Simulation summary

GaBP2 (R3m) was studied in PBEsol, where its hole effective mass (harmonic mean over directions) equals 0.260 m0, its arithmetic mean of the Voigt and Reuss shear moduli equals 80.59 GPa, its Hill Young's modulus E_H equals 194.9 GPa, its elastic stiffness c11 equals 212.6 GPa and its elastic stiffness c12 equals 51.94 GPa. Within PET-OMAD-S (machine-learned potential), alpha-magnesium (+1.5% isotropic strain within the (0001) plane) is found to have a strain-induced change in total energy of 2.303 meV atom⁻¹ and an average of the two in-plane principal stresses (tension taken as positive) of 1.062 GPa. gamma-VH2 (Fm-3m) was studied in r2SCAN, where its intrinsic resistivity at 300 K equals 14 μΩ·cm. N2TaW (No. 156) (in the WMoN2 lattice) was studied in r²SCAN+rVV10+SOC, where its D(E) averaged from about 0.2 eV below to about 0.2 eV above E_F equals 0.696 states/eV per atom and its ⟨v_F⟩ equals 2.670 10⁵ m/s.